At the HSE06 on r2SCAN geometries level, an In atom (bonded to 6 O; 3.47 Å from the defect) at interstitial H (charge -1; as H on metal; nearest metals In at 1.8 Å, In at 2.2 Å, Zn at 2.8 Å, In at 3.2 Å and Ga at 3.4 Å) in amorphous In-Ga-Zn-O (In:Ga:Zn = 3:2:1) (remark: such values missed their lab check, which had only other elements; a learned potential made the glass; usually not the lowest form at this charge) shows a quadrupole coupling C_Q of ¹¹⁵In of 264 MHz.
According to LAK on r2SCAN geometries, an In atom (neighbours O at 2.11, 2.16, 2.17, 2.17 and 2.30 Å; H at 1.82 Å; nearest metal Zn at 3.16 Å; 1.82 Å from the defect) at interstitial H (charge -1; as H on metal; nearest metals In at 1.8 Å, Zn at 1.9 Å, Zn at 2.5 Å, Zn at 3.0 Å and Zn at 3.0 Å) in amorphous In-Ga-Zn-O (In:Ga:Zn = 1:3:6) (remark: such values missed their lab check, which had only other elements; a learned potential made the glass; usually not the lowest form at this charge) has a quadrupole coupling C_Q of ¹¹⁵In of -221 MHz and a field-gradient asymmetry η of 0.55.
At the r2SCAN with semicore states level, an In atom (bonded to 6 O at 2.06 to 2.27 Å) in amorphous In-Ga-Zn-O (In:Ga:Zn = 2:1:2) (undefected host, quenched structure no. 5) (remark: such values missed their lab check, which had only other elements; a learned potential made the glass) shows a quadrupole coupling C_Q of ¹¹⁵In of 216 MHz.
According to r2SCAN meta-GGA, an In atom (bonded to 6 O; 4.00 Å from the defect) at an O vacancy (charge +2; the missing O was bonded to 3 In; nearest metals In at 2.0 Å, In at 2.5 Å, In at 3.4 Å, In at 3.5 Å and In at 3.7 Å) in amorphous In-Zn-O with In:Zn = 2:1 (remark: such values missed their lab check, which had only other elements; a learned potential made the glass; the sign means little, as η is near 1) has a quadrupole coupling C_Q of ¹¹⁵In of 171 MHz and a field-gradient asymmetry η of 0.96.
According to HSE06 on r2SCAN geometries, an In atom (with a share of the trapped electrons; neighbours O at 2.08, 2.30, 2.30, 2.37 and 2.51 Å; nearest metal In at 2.72 Å; 4.16 Å from the defect) at interstitial H (charge -1; as a hydroxyl; nearest metals Ga at 2.3 Å, Zn at 2.6 Å, Ga at 2.6 Å, In at 2.8 Å and In at 2.8 Å) in amorphous In-Ga-Zn-O (In:Ga:Zn = 2:1:3) (remark: such values missed their lab check, which had only other elements; a learned potential made the glass; metals trap two of the electrons, and in HSE06 such forms are almost never as stable as charge +1; includes a lasting rearrangement of the glass) has a quadrupole coupling C_Q of ¹¹⁵In of -466 MHz and a field-gradient asymmetry η of 0.33.
At the r2SCAN with semicore states level, an In atom (bonded to 6 O at 2.07 to 2.64 Å) in amorphous In-Ga-Zn-O (In:Ga:Zn = 3:1:1) (undefected host, quenched structure no. 8) (remark: such values missed their lab check, which had only other elements; a learned potential made the glass) shows a quadrupole coupling C_Q of ¹¹⁵In of 241 MHz.
At the r2SCAN meta-GGA level, an In atom (bonded to 5 O; to 6 O without the defect; 3.97 Å from the defect) at an O vacancy holding one H (charge -1; as H on metal; the missing O was bonded to 2 In and 2 Ga; nearest metals In at 1.6 Å, In at 2.0 Å, Ga at 2.2 Å, Ga at 3.0 Å and Ga at 3.3 Å) in amorphous In-Ga-O with In:Ga = 2:1 (remark: such values missed their lab check, which had only other elements; a learned potential made the glass; it may ionize in a larger cell; metals trap two of the electrons, and in HSE06 such forms are almost never as stable as charge +1; includes a lasting rearrangement of the glass) shows a quadrupole coupling C_Q of ¹¹⁵In of 230 MHz and a field-gradient asymmetry η of 0.28.
At the r2SCAN meta-GGA level, an In atom (bonded to 6 O; 3.02 Å from the defect) at an O vacancy holding one H (charge -1; as H on metal; the missing O was bonded to 3 In and 1 Ga; nearest metals Ga at 1.5 Å, In at 2.4 Å, In at 2.4 Å, In at 2.5 Å and Ga at 3.6 Å) in amorphous In-Ga oxide (In:Ga = 1:1) (remark: such values missed their lab check, which had only other elements; a learned potential made the glass; it may ionize in a larger cell; metals trap two of the electrons, and in HSE06 such forms are almost never as stable as charge +1) shows a quadrupole coupling C_Q of ¹¹⁵In of 206 MHz and a field-gradient asymmetry η of 0.79.
At the HSE06 on r2SCAN geometries level, an In atom (neighbours O at 2.08, 2.23, 2.24, 2.28 and 2.38 Å; H at 1.76 Å; nearest metal In at 3.06 Å; 1.76 Å from the defect) at interstitial H (charge -1; as H on metal; nearest metals In at 1.8 Å, In at 1.9 Å, In at 2.1 Å, Zn at 3.1 Å and In at 3.4 Å) in amorphous In-Zn-O with In:Zn = 5:1 (remark: such values missed their lab check, which had only other elements; a learned potential made the glass; the structure isn't a minimum in HSE06; usually not the lowest form at this charge) shows a quadrupole coupling C_Q of ¹¹⁵In of -344 MHz and a field-gradient asymmetry η of 0.28.
At the LAK on r2SCAN geometries level, an In atom (bonded to 5 O; 2.36 Å from the defect) at an O vacancy (charge +2; the missing O was bonded to 2 In and 2 Zn; nearest metals Zn at 1.8 Å, Zn at 2.0 Å, In at 2.4 Å, In at 2.4 Å and Ga at 3.1 Å) in amorphous In-Ga-Zn-O (In:Ga:Zn = 5:1:3) (remark: such values missed their lab check, which had only other elements; a learned potential made the glass; includes a lasting rearrangement of the glass) shows a quadrupole coupling C_Q of ¹¹⁵In of 258 MHz.
According to r2SCAN with semicore states, an In atom (bonded to 6 O at 2.11 to 2.55 Å) in amorphous In-Zn-O with In:Zn = 1:3 (undefected host, quenched structure no. 7) (remark: such values missed their lab check, which had only other elements; a learned potential made the glass) has a quadrupole coupling C_Q of ¹¹⁵In of 332 MHz.
According to r2SCAN meta-GGA, an In atom (bonded to 4 O and 1 H; to 5 O without the defect; 1.97 Å from the defect) at an O vacancy holding one H (charge -1; as H on metal; the missing O was bonded to 3 In and 1 Ga; nearest metals In at 2.1 Å, In at 2.2 Å, Ga at 2.5 Å, In at 2.7 Å and In at 3.6 Å) in amorphous In-Ga-O with In:Ga = 3:1 (remark: such values missed their lab check, which had only other elements; a learned potential made the glass; it may ionize in a larger cell; metals trap two of the electrons, and in HSE06 such forms are almost never as stable as charge +1) has a quadrupole coupling C_Q of ¹¹⁵In of 251 MHz and a field-gradient asymmetry η of 0.68.
According to r2SCAN meta-GGA, an In atom (bonded to 5 O; 3.52 Å from the defect) at an O vacancy with one H 4.4 Å away (charge -1; as H on metal; the missing O was bonded to 3 In; the metals nearest to the vacant site are In at 1.5 Å, In at 2.2 Å, Ga at 2.5 Å, In at 2.7 Å and In at 3.5 Å) in amorphous In-Ga-Zn-O (In:Ga:Zn = 3:1:2) (remark: such values missed their lab check, which had only other elements; a learned potential made the glass; it may ionize in a larger cell; metals trap two of the electrons, and in HSE06 such forms are almost never as stable as charge +1; includes a lasting rearrangement of the glass) has a quadrupole coupling C_Q of ¹¹⁵In of -171 MHz and a field-gradient asymmetry η of 0.89.
At the LAK on r2SCAN geometries level, an In atom (bonded to 5 O; 3.99 Å from the defect) at an O vacancy (charge 0; the missing O was bonded to 2 In and 1 Ga; nearest metals Ga at 1.5 Å, In at 1.8 Å, In at 2.3 Å, Ga at 3.4 Å and Ga at 3.4 Å) in amorphous In-Ga oxide (In:Ga = 1:2) (remark: such values missed their lab check, which had only other elements; a learned potential made the glass) shows a quadrupole coupling C_Q of ¹¹⁵In of 158 MHz.
At the LAK on r2SCAN geometries level, an In atom (bonded to 6 O; to 5 O without the defect; 2.85 Å from the defect) at interstitial H (charge -1; as a hydroxyl; nearest metals Ga at 2.6 Å, Ga at 2.7 Å, In at 2.9 Å, Ga at 3.0 Å and Ga at 3.4 Å) in amorphous InGaZnO4 (remark: such values missed their lab check, which had only other elements; a learned potential made the glass; metals trap two of the electrons, and in HSE06 such forms are almost never as stable as charge +1; includes a lasting rearrangement of the glass) shows a quadrupole coupling C_Q of ¹¹⁵In of 309 MHz.
At the LAK on r2SCAN geometries level, an In atom (bonded to 6 O; 3.80 Å from the defect) at an O vacancy holding one H (charge +1; as H on metal; the missing O was bonded to 1 In, 2 Ga and 1 Zn; nearest metals Ga at 1.8 Å, In at 2.3 Å, Ga at 2.8 Å, Zn at 2.9 Å and Zn at 3.2 Å) in amorphous In-Ga-Zn-O (In:Ga:Zn = 1:4:1) (remark: such values missed their lab check, which had only other elements; a learned potential made the glass) shows a quadrupole coupling C_Q of ¹¹⁵In of 194 MHz.
At the LAK on r2SCAN geometries level, an In atom (bonded to 5 O at 2.05 to 2.19 Å) in amorphous In-Ga-Zn-O (In:Ga:Zn = 10:1:1) (undefected host, quenched structure no. 5) (remark: such values missed their lab check, which had only other elements; a learned potential made the glass; the sign means little, as η is near 1) shows a quadrupole coupling C_Q of ¹¹⁵In of 195 MHz.
According to LAK on r2SCAN geometries, an In atom (bonded to 5 O; to 6 O without the defect; 2.11 Å from the defect) at an O vacancy with one H 2.8 Å away (charge -1; as H on metal; the missing O was bonded to 4 In; the metals nearest to the vacant site are In at 1.8 Å, In at 2.1 Å, In at 2.1 Å, In at 2.6 Å and In at 3.7 Å) in amorphous In2O3 (remark: such values missed their lab check, which had only other elements; a learned potential made the glass; it may ionize in a larger cell; metals trap two of the electrons, and in HSE06 such forms are almost never as stable as charge +1) has a quadrupole coupling C_Q of ¹¹⁵In of 271 MHz.
According to HSE06 on r2SCAN geometries, an In atom (bonded to 6 O; 3.60 Å from the defect) at an O vacancy holding one H (charge +1; as H on metal; the missing O was bonded to 4 Zn; nearest metals Zn at 1.9 Å, Zn at 1.9 Å, Zn at 2.1 Å, Zn at 2.6 Å and Zn at 3.2 Å) in amorphous In-Zn-O with In:Zn = 1:5 (remark: such values missed their lab check, which had only other elements; a learned potential made the glass; the sign means little, as η is near 1) has a quadrupole coupling C_Q of ¹¹⁵In of 211 MHz.
According to r2SCAN meta-GGA, an In atom (with a share of the trapped electrons; neighbours O at 2.08, 2.18, 2.21 and 2.23 Å; nearest metal In at 2.99 Å; 1.88 Å from the defect) at an O vacancy with one H 4.0 Å away (charge -1; as H on metal; the missing O was bonded to 4 In; the metals nearest to the vacant site are In at 1.7 Å, In at 1.9 Å, In at 2.0 Å, Zn at 3.7 Å and Ga at 3.8 Å) in amorphous In-Ga-Zn-O (In:Ga:Zn = 4:1:1) (remark: such values missed their lab check, which had only other elements; a learned potential made the glass; metals trap two of the electrons, and in HSE06 such forms are almost never as stable as charge +1; the sign means little, as η is near 1) has a quadrupole coupling C_Q of ¹¹⁵In of -200 MHz and a field-gradient asymmetry η of 0.85.
At the LAK on r2SCAN geometries level, an In atom (bonded to 6 O; to 5 O without the defect; 3.85 Å from the defect) at interstitial H (charge -1; as a hydroxyl; nearest metals Zn at 2.4 Å, Zn at 2.4 Å, Zn at 2.4 Å, Zn at 2.4 Å and In at 2.5 Å) in amorphous In-Zn-O with In:Zn = 1:2 (remark: such values missed their lab check, which had only other elements; a learned potential made the glass; it may ionize in a larger cell; metals trap two of the electrons, and in HSE06 such forms are almost never as stable as charge +1) shows a quadrupole coupling C_Q of ¹¹⁵In of -165 MHz.